Calculated properties

We ran r²SCAN+rVV10 on the etch step (*O)3SiF + COF2(g) → (*O)2SiF2 + *OCOF (COF2 breaking the Si-O back bond) on (101)-oriented SiO2 in the alpha-cristobalite phase with 4.9 surface F atoms per nm² (1.63 nm² surface cell) and found that its zero-point vibrational energy (ZPVE) correction to the barrier height from the adsorbed state is -0.01 eV, its ZPE correction to ETS (referenced to the separated reactants) is 0.00 eV, its zero-point contribution to the adsorption energy of the reactant is 0.02 eV and its zero-point term in the energy of reaction, referenced to the separated reactants is 0.04 eV. When an O atom (bonded to 2 In and 1 Ga; 2.72 Å from the defect) at an O vacancy holding one H (charge +1; as H on metal; the missing O was bonded to 1 In, 1 Ga and 1 Zn; nearest metals Zn at 1.8 Å, Ga at 2.2 Å, In at 2.2 Å, Ga at 3.2 Å and Zn at 3.7 Å) in underdense amorphous InGaZnO4 of density 4.75 g/cm³ is calculated with r2SCAN (remark: such values missed their lab check; a learned potential made the glass), the C_Q (e²qQ/h) of ¹⁷O is 4.15 MHz and the ηQ is 0.29.